{"formula": "Hf3CN2(100) surface", "sg": "C2/m, no. 12", "case": "4.9 Å film", "xc": "DFT-PBE", "mean distance to the closest neighbouring atom [Å]": 2.230, "film thickness (nucleus to nucleus) [Å]": 3.203, "shortest interatomic distance [Å]": 2.219}
{"formula": "Sb2SSeTe", "sg": "R3m, no. 160", "case": "two-dimensional (2D) nanosheet, 1 layer", "xc": "PBE+D3(BJ)", "mean distance to the closest neighbouring atom [Å]": 2.854, "thickness t measured between outermost atomic centres [Å]": 6.876, "length of lattice vector a [Å]": 4.039}
{"formula": "ordered HgSe0.8Te0.2(100) surface", "sg": "I-4m2, no. 119", "case": "4.4 Å film", "xc": "DFT-r2SCAN", "mean distance to the closest neighbouring atom [Å]": 2.616, "film thickness (nucleus to nucleus) [Å]": 3.054, "shortest interatomic distance [Å]": 2.590}
{"formula": "AlBN2(010) surface", "sg": "Cm, no. 8", "case": "4.0 Å film", "xc": "DFT-r2SCAN", "mean distance to the closest neighbouring atom [Å]": 1.516, "film thickness (nucleus to nucleus) [Å]": 3.000, "shortest interatomic distance [Å]": 1.310}
{"formula": "SnCuO2", "sg": "P4mm, no. 99", "case": "two-dimensional (2D) nanosheet, 3 layers", "xc": "PBE+D3(BJ)", "mean distance to the closest neighbouring atom [Å]": 2.028, "thickness t measured between outermost atomic centres [Å]": 10.02, "average interlayer spacing [Å]": 4.238}
{"formula": "CuYOS", "sg": "R3m", "case": "(11-20) surface, 5.7 Å film", "xc": "DFT-PBEsol", "mean distance to the closest neighbouring atom [Å]": 2.119, "film thickness (nucleus to nucleus) [Å]": 4.402, "shortest interatomic distance [Å]": 2.040}
{"formula": "SnO2(110) surface", "sg": "I-42d, no. 122", "case": "10.3 Å film", "xc": "DFT-PBE", "mean distance to the closest neighbouring atom [Å]": 1.990, "film thickness (nucleus to nucleus) [Å]": 6.957, "shortest interatomic distance [Å]": 1.961}
{"formula": "ordered PdPtTe1.5Se0.5S2", "case": "two-dimensional (2D) nanosheet", "xc": "DFT-PBEsol", "mean distance to the closest neighbouring atom [Å]": 2.336, "thickness t measured between outermost atomic centres [Å]": 2.178, "length of lattice vector a [Å]": 7.873, "lattice parameter b [Å]": 8.093, "Se–neighbour distance averaged over the 3 closest atoms [Å]": 2.476, "Te–neighbour distance averaged over the 3 closest atoms [Å]": 2.601}
{"formula": "delafossite AgGaO2(10-10) surface", "sg": "R-3m, no. 166", "case": "3.5 Å film", "xc": "DFT-PBEsol", "mean distance to the closest neighbouring atom [Å]": 1.955, "film thickness (nucleus to nucleus) [Å]": 2.576, "shortest interatomic distance [Å]": 1.886}
{"formula": "dhcp Co", "sg": "P63/mmc", "case": "(0001) surface, 9.9 Å film", "xc": "DFT-PBEsol", "mean distance to the closest neighbouring atom [Å]": 2.406, "film thickness (nucleus to nucleus) [Å]": 7.870, "shortest interatomic distance [Å]": 2.394}
{"formula": "BaMgSi", "sg": "P4/nmm", "case": "(100) surface, 6.9 Å film", "xc": "DFT-r2SCAN", "mean distance to the closest neighbouring atom [Å]": 2.910, "film thickness (nucleus to nucleus) [Å]": 4.842, "shortest interatomic distance [Å]": 2.600}
{"formula": "Zr", "sg": "Fm-3m", "case": "(001) surface, 6.7 Å film", "xc": "DFT-r2SCAN", "mean distance to the closest neighbouring atom [Å]": 3.092, "film thickness (nucleus to nucleus) [Å]": 4.205, "shortest interatomic distance [Å]": 3.092}
{"formula": "rhombohedral Bi(11-20) surface", "sg": "R-3m, no. 166", "case": "6.8 Å film", "xc": "DFT-PBEsol", "mean distance to the closest neighbouring atom [Å]": 2.930, "film thickness (nucleus to nucleus) [Å]": 4.277, "shortest interatomic distance [Å]": 2.848}
{"formula": "GeSb2Se2Te2", "sg": "R3m, no. 160", "case": "two-dimensional (2D) nanosheet, 2 layers", "xc": "rev-vdW-DF2", "mean distance to the closest neighbouring atom [Å]": 2.878, "thickness t measured between outermost atomic centres [Å]": 24.25, "average interlayer spacing [Å]": 13.49}
{"formula": "HfWO4(100) surface", "sg": "P-1, no. 2", "case": "15.0 Å film", "xc": "DFT-PBE", "mean distance to the closest neighbouring atom [Å]": 2.029, "film thickness (nucleus to nucleus) [Å]": 14.31, "shortest interatomic distance [Å]": 1.863}
{"formula": "OsSe2", "sg": "Pnnm", "case": "(010) surface, 14.9 Å film", "xc": "DFT-PBEsol", "mean distance to the closest neighbouring atom [Å]": 2.417, "film thickness (nucleus to nucleus) [Å]": 13.54, "shortest interatomic distance [Å]": 2.319}